Computed values

transition-state theory on r2SCAN+rVV10 gives tetrakis(dimethylamido)hafnium adsorbed on a full inhibitor layer of aniline (bound by aniline → C6H6N* + ½ H2; 3.7 per nm²), less one molecule per cell, on Cu(110) (clean surface) (1.08 nm² cell, gas at 10 Pa) (remark: not checked against measurements; with estimated vibrations) a log10(equilibrium coverage) of the molecularly adsorbed species at 250 °C, as a fraction of sites and with reactions neglected of -3.1.
transition-state theory on optB88-vdW//r2SCAN+rVV10 gives MoCl5 adsorbed on a full inhibitor layer of aniline (bound by aniline → C6H6N* + ½ H2; 3.3 per nm²) on bare Ru(10-10) (0.92 nm² cell, gas at 10 Pa) (remark: not checked against measurements; each molecule is taken to wait as the bound ion; its electronic state is in doubt; r2SCAN+rVV10's magnetism here may be an artefact; the adsorbed precursor is ionized, so this holds only at about one per cell; with estimated vibrations) a log10(equilibrium coverage) of the molecularly adsorbed species at 400 °C, as a fraction of sites and with reactions neglected of -0.3.
transition-state theory on rev-vdW-DF2//r2SCAN+rVV10 gives bis(N,N'-diisopropylacetamidinato)manganese adsorbed on a-Si<sub>3</sub>N<sub>4</sub> with 4.3 NH<sub>2</sub>/nm² and 4.3 NH/nm² (2.33 nm² cell, gas at 10 Pa) (remark: not checked against measurements; one patch of a glass that a learned potential made; the adsorbed molecule has a nearly broken bond; the slab has a lower form) a log10(equilibrium coverage) of the molecularly adsorbed species at 250 °C, as a fraction of sites and with reactions neglected of -9.1.
transition-state theory on r2SCAN+rVV10 predicts that ZrCl4 adsorbed on a full inhibitor layer of aniline (bound by aniline + OH* → C6H6N* + H2O; 4.2 per nm²) on amorphous HfO<sub>2</sub> with 6.7 OH/nm² (1.19 nm² cell, gas at 10 Pa) (remark: not checked against measurements; one patch of a glass that a learned potential made; with estimated vibrations) has a log10(equilibrium coverage) of the molecularly adsorbed species at 250 °C, as a fraction of sites and with reactions neglected of -8.3.
transition-state theory on rev-vdW-DF2//r2SCAN+rVV10 predicts that tricarbonyl(trimethylenemethane)ruthenium adsorbed on (2×1) oxygen-covered W(110) surface (½ ML in threefold sites) (1.13 nm² cell, gas at 10 Pa) (remark: not checked against measurements; a bond of the adsorbed molecule is much longer than in the gas; a lower, reacted state exists) has a log10(equilibrium coverage) of the molecularly adsorbed species at 250 °C, as a fraction of sites and with reactions neglected of -8.3.
transition-state theory on ωB97M-V//r2SCAN+rVV10 predicts that H2 adsorbed on Si(100)-(2×1), with one H on each dimer atom, carrying the product of Si-H* + Ru(C6H6)(chd) → Si-Ru(C6H6)(chd·H)* (1.18 nm² cell, gas at 10 Pa) (remark: not checked against measurements) has a log10(equilibrium coverage) of the molecularly adsorbed species at 250 °C, as a fraction of sites and with reactions neglected of -6.9.
transition-state theory on optB88-vdW//r2SCAN+rVV10 gives MoO2Cl2 adsorbed on a full inhibitor layer of butylphosphonic acid (bound by BuPO3H2 → PC4H10O3* + ½ H2; 4.8 per nm²) on Pt(111) (clean surface) (1.67 nm² cell, gas at 10 Pa) (remark: not checked against measurements; with estimated vibrations) a log10(equilibrium coverage) of the molecularly adsorbed species at 400 °C, as a fraction of sites and with reactions neglected of -8.3.
transition-state theory on r2SCAN+rVV10 predicts that tricarbonyl(trimethylenemethane)ruthenium adsorbed on a full inhibitor layer of 3-hexyne (bound by hexyne + H* → C6H11*; 3.1 per nm²) on TiN(111), with a full layer of O in the places of the next N, and H on one O in three (1.62 nm² cell, gas at 10 Pa) (remark: not checked against measurements; with estimated vibrations) has a log10(equilibrium coverage) of the molecularly adsorbed species at 250 °C, as a fraction of sites and with reactions neglected of -10.2.
transition-state theory on rev-vdW-DF2//r2SCAN+rVV10 gives trimethylgallium adsorbed on a full inhibitor layer of (dimethylamino)trimethylsilane (bound by SiMe3(NMe2) + H* → SiC3H9* + C2H7N; 2.8 per nm²), less one molecule per cell, on amorphous SiO2 with 4.1 OH per nm² (1.45 nm² cell, gas at 10 Pa) (remark: not checked against measurements; one patch of a glass that a learned potential made; the slab has a lower form; with estimated vibrations) a log10(equilibrium coverage) of the molecularly adsorbed species at 250 °C, as a fraction of sites and with reactions neglected of -10.5.
transition-state theory on optB88-vdW//r2SCAN+rVV10 predicts that MoCl5 adsorbed on a full inhibitor layer of butylphosphonic acid (bound by BuPO3H2 → PC4H10O3* + H*; 2.8 per nm²), less one molecule per cell, on wurtzite CoO(0001) with 5.7 bridging OH per nm² (a model of cobalt's native oxide) (1.40 nm² cell, gas at 10 Pa) (remark: not checked against measurements; its electronic state is in doubt; this method nearly closes the oxide's gap; with estimated vibrations) has a log10(equilibrium coverage) of the molecularly adsorbed species at 400 °C, as a fraction of sites and with reactions neglected of 0.0.
transition-state theory on r2SCAN+rVV10 predicts that aniline adsorbed on θ-TaN(0001) terminated by a full layer of NH at the next N sites (0.89 nm² cell, gas at 10 Pa) (remark: not checked against measurements; a structure isn't fully relaxed) has a log10(equilibrium coverage) of the molecularly adsorbed species at 250 °C, as a fraction of sites and with reactions neglected of -7.1.
transition-state theory on HSE06-D3(BJ)//r2SCAN+rVV10 predicts that MoF6 adsorbed on wurtzite ZnO(0001) surface hydroxylated with 5.6 OH/nm² at bridging sites (1.08 nm² cell, gas at 10 Pa) (remark: not checked against measurements; includes a rearrangement of the surface; the polar slab has an unscreened field) has a log10(equilibrium coverage) of the molecularly adsorbed species at 250 °C, as a fraction of sites and with reactions neglected of 0.0.
transition-state theory on optB88-vdW//r2SCAN+rVV10 gives H2 adsorbed on O-MoOCl<sub>3</sub>*-bearing amorphous WO<sub>3</sub> surface (4.1 OH per nm², representing native WOx) formed by O-H* + MoOCl<sub>4</sub> → O-MoOCl<sub>3</sub>* + HCl (1.46 nm² cell, gas at 10 Pa) (remark: not checked against measurements; one patch of a glass that a learned potential made; the precursor's own reaction is doubtful; the reference surface relaxed to a lower form) a log10(equilibrium coverage) of the molecularly adsorbed species at 250 °C, as a fraction of sites and with reactions neglected of -7.2.
transition-state theory on optB88-vdW//r2SCAN+rVV10 gives Mo(CO)6 adsorbed on a full inhibitor layer of trimethoxy(phenyl)silane (bound by SiPh(OMe)3 + H* → SiC8H11O2* + CH4O; 1.8 per nm²) on amorphous Al<sub>2</sub>O<sub>3</sub> with 7.2 OH/nm² (1.11 nm² cell, gas at 10 Pa) (remark: not checked against measurements; one patch of a glass that a learned potential made; the slab has a lower form; with estimated vibrations) a log10(equilibrium coverage) of the molecularly adsorbed species at 250 °C, as a fraction of sites and with reactions neglected of -5.9.
transition-state theory on rev-vdW-DF2//r2SCAN+rVV10 gives MoO2Cl2 adsorbed on a full inhibitor layer of butanethiol (bound by BuSH → C4H9S* + ½ H2; 5.7 per nm²) on Ir(111) (clean surface) (1.59 nm² cell, gas at 10 Pa) (remark: not checked against measurements; with estimated vibrations) a log10(equilibrium coverage) of the molecularly adsorbed species at 400 °C, as a fraction of sites and with reactions neglected of -9.6.
transition-state theory on optB88-vdW//r2SCAN+rVV10 predicts that H2 adsorbed on a full inhibitor layer of ethanol (bound by EtOH + OH* → C2H5O* + H2O; 3.4 per nm²) on amorphous MoO3 with 4.1 OH per nm² (a model of molybdenum's native oxide) (1.46 nm² cell, gas at 10 Pa) (remark: r2SCAN+rVV10 missed its lab check on layers' densities and losses; one patch of a glass that a learned potential made) has a log10(equilibrium coverage) of the molecularly adsorbed species at 250 °C, as a fraction of sites and with reactions neglected of -7.9.
transition-state theory on r2SCAN+rVV10 gives HfCl4 adsorbed on a full inhibitor layer of (dimethylamino)trimethylsilane (bound by SiMe3(NMe2) → SiC5H14N* + ½ H2; 2.0 per nm²), less one molecule per cell, on Rh(111) (clean surface) (0.99 nm² cell, gas at 10 Pa) (remark: not checked against measurements; r2SCAN+rVV10's magnetism here may be an artefact; with estimated vibrations) a log10(equilibrium coverage) of the molecularly adsorbed species at 250 °C, as a fraction of sites and with reactions neglected of 0.0.
transition-state theory on r2SCAN+rVV10 gives bis(ethylcyclopentadienyl)ruthenium adsorbed on a full inhibitor layer of aniline (bound by aniline → C6H6N* + H*; 2.7 per nm²), less one molecule per cell, on bare NiSi(010) surface, indexed in Pnma with b as the shortest axis (1.13 nm² cell, gas at 10 Pa) (remark: not checked against measurements; crowded by its periodic images; the slab has a lower form; with estimated vibrations) a log10(equilibrium coverage) of the molecularly adsorbed species at 250 °C, as a fraction of sites and with reactions neglected of -3.2.
transition-state theory on rev-vdW-DF2//r2SCAN+rVV10 predicts that Si(NCO)4 adsorbed on a full inhibitor layer of aniline (bound by aniline → C6H6N* + ½ H2; 2.6 per nm²), less one molecule per cell, on bare Mo(110) (1.54 nm² cell, gas at 10 Pa) (remark: not checked against measurements; with estimated vibrations) has a log10(equilibrium coverage) of the molecularly adsorbed species at 250 °C, as a fraction of sites and with reactions neglected of 0.0.
transition-state theory on HSE06-D3(BJ)//r2SCAN+rVV10 gives H2 adsorbed on hydroxylated monoclinic ZrO<sub>2</sub>(-111), with 4.5 bridging OH per nm², carrying the product of O-H* + MoO<sub>2</sub>Br<sub>2</sub> → O-MoO<sub>2</sub>Br* + HBr (1.33 nm² cell, gas at 10 Pa) (remark: not checked against measurements) a log10(equilibrium coverage) of the molecularly adsorbed species at 250 °C, as a fraction of sites and with reactions neglected of -7.7.